Relaxed structures from a DFT study of the etch step *Al + *NH2 + HCl(g) + H2O(g) → *Al-Cl + H2O(g) + NH3(g) (HCl turning NH2 into NH3, with H2O as the proton's relay) on AlN(10-10), with one NH2 on each top Al and one H on each top N

They can include metastable forms, forms that only their symmetry keeps from distorting, and reference structures, such as a clean host or a free molecule. Many lattices were held, and may come from another functional. Learned potentials proposed many of the starting structures, and made any amorphous part.

A slab (48 Al, 1 Cl, 39 H, 60 N and 1 O atoms), relaxed in r2SCAN+rVV10 with the first 72 atoms held:
149
Lattice="10.556 0 0 -4.6852 8.7729 0 0 0 27.5" pbc="T T F"
H 1.182 0.505 6
H 3.919 1.971 6
H 6.657 3.428 6
H -1.161 4.895 6
H 1.577 6.352 6
H 4.315 7.818 6
H 2.739 0.37 6.476
H 5.476 1.83 6.475
H 8.215 3.294 6.476
H 0.396 4.754 6.476
H 3.135 6.218 6.476
H 5.872 7.679 6.476
N 1.778 0.233 6.77
N 4.515 1.695 6.77
N 7.253 3.156 6.77
N -0.566 4.62 6.77
N 2.173 6.081 6.771
N 4.91 7.544 6.77
H 8.093 1.277 7.665
H 0.274 2.738 7.665
H 3.012 4.201 7.665
H 5.75 5.662 7.665
H -2.068 7.125 7.665
H 0.67 8.586 7.665
Al 1.391 0.721 8.49
Al 4.128 2.183 8.49
Al 6.866 3.645 8.49
Al -0.952 5.107 8.49
Al 1.786 6.569 8.49
Al 4.524 8.031 8.49
N 8.298 0.921 8.607
N 0.48 2.384 8.607
N 3.218 3.846 8.607
N 5.956 5.308 8.607
N -1.863 6.77 8.607
N 0.875 8.232 8.607
N 3.023 0.95 9.423
N 5.761 2.412 9.423
N -2.057 3.875 9.423
N 0.681 5.337 9.423
N 3.418 6.799 9.423
N -4.4 8.261 9.423
Al 6.633 0.752 9.457
Al 9.371 2.214 9.457
Al 1.553 3.676 9.457
Al 4.29 5.138 9.457
Al 7.028 6.6 9.457
Al -0.79 8.062 9.457
Al 0.003 0.001 11.213
N 6.924 0.212 11.232
Al 2.741 1.463 11.213
N -0.894 1.674 11.232
Al 5.479 2.925 11.213
N 1.843 3.136 11.232
Al -2.339 4.387 11.213
N 4.581 4.598 11.232
Al 0.398 5.849 11.213
N -3.237 6.06 11.232
Al 3.136 7.311 11.213
N -0.499 7.522 11.232
Al 5.278 0.001 12.131
N 1.648 0.213 12.116
Al 8.016 1.463 12.131
N 4.386 1.676 12.116
Al 0.198 2.925 12.131
N 7.124 3.138 12.116
Al 2.936 4.387 12.131
N -0.694 4.6 12.116
Al 5.673 5.849 12.131
N 2.043 6.062 12.116
Al -2.145 7.311 12.131
N 4.781 7.524 12.116
Al 1.37 0.73 13.901
N 8.291 0.943 13.918
Al 4.11 2.197 13.903
N 0.476 2.405 13.916
Al 6.846 3.657 13.906
N 3.216 3.871 13.918
Al -0.972 5.119 13.906
N 5.951 5.33 13.92
Al 1.765 6.581 13.905
N -1.865 6.791 13.922
Al 4.499 8.04 13.905
N 0.872 8.254 13.919
Al 6.644 0.734 14.822
N 3.021 0.938 14.791
Al -1.173 2.197 14.812
N 5.755 2.41 14.803
Al 1.568 3.66 14.815
N -2.064 3.873 14.807
Al 4.305 5.122 14.825
N 0.673 5.333 14.806
Al 7.045 6.572 14.82
N 3.406 6.793 14.81
Al -0.768 8.039 14.818
N 6.15 8.245 14.792
Al 10.54 0.025 16.557
N 6.907 0.215 16.613
Al 2.729 1.495 16.556
N 9.658 1.674 16.592
Al 5.465 2.956 16.579
N 1.853 3.145 16.594
Al -2.342 4.395 16.593
N 4.594 4.613 16.614
Al 0.389 5.851 16.591
N -3.226 6.056 16.624
Al 3.105 7.336 16.588
N -0.49 7.514 16.619
N 1.657 0.197 17.388
N 4.386 1.674 17.404
N 7.128 3.11 17.42
N -0.679 4.556 17.433
N 2.049 6.041 17.439
N 4.783 7.512 17.406
Al 8.032 1.434 17.526
Al 0.227 2.88 17.528
Al 2.957 4.366 17.545
Al -2.139 7.327 17.476
Al 5.269 0.006 17.56
Al 5.682 5.849 17.553
H 1.397 0.594 18.314
H 4.146 2.023 18.345
H 7.057 3.409 18.399
H -0.72 4.806 18.434
H 1.864 6.278 18.422
H 4.604 7.872 18.351
N 0.624 2.195 19.184
N 8.326 1.046 19.29
N 3.274 3.836 19.261
N 5.978 5.665 19.345
N 0.668 8.482 19.335
N -2.052 7.036 19.372
H 1.558 2.474 19.484
H 9.259 0.874 19.648
H 4.192 4.052 19.633
H -1.325 6.388 19.745
H -2.993 6.681 19.652
H 7.649 0.466 19.776
H 6.523 4.927 19.789
H 0.725 7.602 19.84
H -1.846 7.918 19.84
H 5.317 0.466 20.006
H 0.027 2.467 19.958
H 2.596 4.135 19.96
H 5.236 5.925 19.984
H 8.216 2.773 20.068
O 8.084 3.742 20.221
H -1.621 4.106 20.528
Cl 0.33 5.331 20.463

A slab (48 Al, 1 Cl, 39 H, 60 N and 1 O atoms), relaxed in r2SCAN+rVV10 with the first 72 atoms held:
149
Lattice="10.556 0 0 -4.6852 8.7729 0 0 0 27.5" pbc="T T F"
H 1.182 0.505 6
H 3.919 1.971 6
H 6.657 3.428 6
H -1.161 4.895 6
H 1.577 6.352 6
H 4.315 7.818 6
H 2.739 0.37 6.476
H 5.476 1.83 6.475
H 8.215 3.294 6.476
H 0.396 4.754 6.476
H 3.135 6.218 6.476
H 5.872 7.679 6.476
N 1.778 0.233 6.77
N 4.515 1.695 6.77
N 7.253 3.156 6.771
N -0.566 4.62 6.77
N 2.173 6.081 6.771
N 4.91 7.544 6.77
H 8.093 1.277 7.665
H 0.274 2.738 7.665
H 3.012 4.201 7.665
H 5.75 5.662 7.665
H -2.068 7.125 7.665
H 0.67 8.586 7.665
Al 1.391 0.721 8.49
Al 4.128 2.183 8.49
Al 6.866 3.645 8.49
Al -0.952 5.107 8.49
Al 1.786 6.569 8.49
Al 4.524 8.031 8.49
N 8.298 0.921 8.607
N 0.48 2.384 8.607
N 3.218 3.846 8.607
N 5.956 5.308 8.607
N -1.863 6.77 8.607
N 0.875 8.232 8.607
N 3.023 0.95 9.423
N 5.761 2.412 9.423
N -2.057 3.875 9.423
N 0.681 5.337 9.423
N 3.418 6.799 9.423
N -4.4 8.261 9.423
Al 6.633 0.752 9.457
Al 9.371 2.214 9.457
Al 1.553 3.676 9.457
Al 4.29 5.138 9.457
Al 7.028 6.6 9.457
Al -0.79 8.062 9.457
Al 0.003 0.001 11.213
N 6.924 0.212 11.232
Al 2.741 1.463 11.213
N -0.894 1.674 11.232
Al 5.479 2.925 11.213
N 1.843 3.136 11.232
Al -2.339 4.387 11.213
N 4.581 4.598 11.232
Al 0.398 5.849 11.213
N -3.237 6.06 11.232
Al 3.136 7.311 11.213
N -0.499 7.522 11.232
Al 5.278 0.001 12.131
N 1.648 0.213 12.116
Al 8.016 1.463 12.131
N 4.386 1.676 12.116
Al 0.198 2.925 12.131
N 7.124 3.138 12.116
Al 2.936 4.387 12.131
N -0.694 4.6 12.116
Al 5.673 5.849 12.131
N 2.043 6.062 12.116
Al -2.145 7.311 12.131
N 4.781 7.524 12.116
Al 1.372 0.733 13.903
N 8.296 0.943 13.917
Al 4.107 2.193 13.909
N 0.477 2.406 13.916
Al 6.844 3.657 13.902
N 3.213 3.866 13.917
Al -0.971 5.118 13.906
N 5.951 5.331 13.919
Al 1.765 6.581 13.901
N -1.866 6.791 13.925
Al 4.504 8.042 13.905
N 0.869 8.255 13.919
Al 6.646 0.737 14.814
N 3.012 0.939 14.811
Al -1.167 2.194 14.816
N 5.756 2.411 14.8
Al 1.569 3.654 14.821
N -2.065 3.868 14.8
Al 4.302 5.116 14.82
N 0.677 5.332 14.801
Al 7.041 6.575 14.82
N 3.409 6.79 14.794
Al -0.772 8.043 14.823
N -4.399 8.253 14.801
Al -0.008 0.025 16.569
N 6.918 0.217 16.594
Al 2.731 1.49 16.59
N -0.881 1.676 16.604
Al 5.468 2.949 16.582
N 1.838 3.136 16.606
Al 8.2 4.397 16.575
N 4.583 4.602 16.604
Al 0.401 5.867 16.578
N 7.314 6.054 16.624
Al 3.108 7.334 16.566
N -0.494 7.519 16.623
N 4.404 1.649 17.404
N 7.138 3.113 17.426
N -0.683 4.584 17.395
N 2.063 6.032 17.432
N 4.777 7.518 17.377
N 1.66 0.181 17.453
Al 8.034 1.431 17.521
Al 0.2 2.916 17.537
Al 5.658 5.849 17.545
Al -2.136 7.287 17.497
Al 0.611 8.769 17.547
Al 2.957 4.351 17.555
H 4.177 2.056 18.33
H 4.628 7.855 18.334
H 1.477 0.45 18.428
H 7.026 3.387 18.416
H -0.861 4.881 18.359
H 1.89 6.418 18.373
N 3.246 3.694 19.219
N 8.229 0.953 19.28
N 0.294 2.614 19.317
N 5.73 5.682 19.349
N 0.956 8.276 19.273
H 7.774 0.109 19.614
Cl -1.812 6.669 19.571
H 9.157 1.027 19.678
H 2.491 3.251 19.726
H 0.237 7.735 19.737
H 0.455 1.739 19.808
H 3.997 3.955 19.839
H 4.838 5.754 19.827
H 5.891 0.249 19.916
H 6.294 5.005 19.852
H 0.358 3.377 19.979
H 7.703 2.424 20.132
H 6.192 7.566 20.268
O 7.444 3.342 20.437
H 8.288 3.777 20.606
N -4.261 8.513 20.659
H -3.388 8.495 21.177
H 5.559 8.624 21.352

A slab (48 Al, 1 Cl, 34 H and 59 N atoms), relaxed in r2SCAN+rVV10 with the first 72 atoms held:
142
Lattice="10.556 0 0 -4.6852 8.7729 0 0 0 27.5" pbc="T T F"
H 1.182 0.505 6
H 3.919 1.971 6
H 6.657 3.428 6
H -1.161 4.895 6
H 1.577 6.352 6
H 4.315 7.818 6
H 2.739 0.37 6.476
H 5.476 1.83 6.475
H 8.215 3.294 6.476
H 0.396 4.754 6.476
H 3.135 6.218 6.476
H 5.872 7.679 6.476
N 1.778 0.233 6.77
N 4.515 1.695 6.77
N 7.253 3.156 6.77
N -0.566 4.62 6.77
N 2.173 6.081 6.771
N 4.91 7.544 6.77
H 8.093 1.277 7.665
H 0.274 2.738 7.665
H 3.012 4.201 7.665
H 5.75 5.662 7.665
H -2.068 7.125 7.665
H 0.67 8.586 7.665
Al 1.391 0.721 8.49
Al 4.128 2.183 8.49
Al 6.866 3.645 8.49
Al -0.952 5.107 8.49
Al 1.786 6.569 8.49
Al 4.524 8.031 8.49
N 8.298 0.921 8.607
N 0.48 2.384 8.607
N 3.218 3.846 8.607
N 5.956 5.308 8.607
N -1.863 6.77 8.607
N 0.875 8.232 8.607
N 3.023 0.95 9.423
N 5.761 2.412 9.423
N -2.057 3.875 9.423
N 0.681 5.337 9.423
N 3.418 6.799 9.423
N -4.4 8.261 9.423
Al 6.633 0.752 9.457
Al 9.371 2.214 9.457
Al 1.553 3.676 9.457
Al 4.29 5.138 9.457
Al 7.028 6.6 9.457
Al -0.79 8.062 9.457
Al 0.003 0.001 11.213
N 6.924 0.212 11.232
Al 2.741 1.463 11.213
N -0.894 1.674 11.232
Al 5.479 2.925 11.213
N 1.843 3.136 11.232
Al -2.339 4.387 11.213
N 4.581 4.598 11.232
Al 0.398 5.849 11.213
N -3.237 6.06 11.232
Al 3.136 7.311 11.213
N -0.499 7.522 11.232
Al 5.278 0.001 12.131
N 1.648 0.213 12.116
Al 8.016 1.463 12.131
N 4.386 1.676 12.116
Al 0.198 2.925 12.131
N 7.124 3.138 12.116
Al 2.936 4.387 12.131
N -0.694 4.6 12.116
Al 5.673 5.849 12.131
N 2.043 6.062 12.116
Al -2.145 7.311 12.131
N 4.781 7.524 12.116
Al 1.37 0.732 13.904
N 8.295 0.943 13.916
Al 4.109 2.194 13.904
N 0.475 2.406 13.916
Al 6.846 3.657 13.903
N 3.212 3.866 13.916
Al -0.972 5.12 13.906
N 5.951 5.33 13.92
Al 1.767 6.582 13.904
N -1.867 6.792 13.924
Al 4.503 8.043 13.905
N 0.871 8.254 13.92
Al 6.65 0.733 14.819
N 3.016 0.939 14.799
Al -1.172 2.194 14.816
N 5.758 2.407 14.796
Al 1.566 3.656 14.816
N -2.064 3.871 14.805
Al 4.301 5.118 14.819
N 0.674 5.333 14.804
Al 7.04 6.577 14.821
N 3.411 6.792 14.801
Al -0.771 8.042 14.821
N -4.404 8.252 14.804
Al 10.538 0.025 16.576
N 6.928 0.212 16.602
Al 2.731 1.493 16.572
N 9.656 1.676 16.601
Al 5.468 2.948 16.573
N 1.833 3.138 16.599
Al -2.351 4.402 16.582
N 4.577 4.601 16.601
Al 0.4 5.864 16.584
N -3.237 6.06 16.624
Al 3.122 7.33 16.58
N -0.495 7.517 16.623
N 1.658 0.197 17.425
N 4.406 1.646 17.393
N 7.136 3.12 17.428
N -0.679 4.58 17.421
N 2.064 6.03 17.433
N 4.791 7.504 17.417
Al 8.023 1.443 17.543
Al 0.202 2.897 17.529
Al 2.95 4.347 17.544
Al 5.667 5.825 17.545
Al -2.145 7.314 17.488
Al 0.615 8.763 17.546
H 4.178 2.044 18.32
H 1.492 0.573 18.371
H 6.894 3.475 18.366
H -0.849 4.874 18.387
H 1.898 6.401 18.38
H 4.635 7.872 18.366
N 3.195 3.707 19.217
N 8.284 0.873 19.257
N 0.415 2.349 19.251
N 5.857 5.257 19.269
N 0.926 8.248 19.271
H 7.688 0.117 19.578
H -0.224 1.63 19.579
Cl -1.909 6.793 19.596
H 2.532 3.086 19.66
H 0.215 7.679 19.714
H 4.006 3.838 19.803
H 6.655 5.612 19.783
H 5.819 0.217 19.931
H 5.055 5.394 19.875
H 8.368 1.537 20.017
H 0.569 2.996 20.014
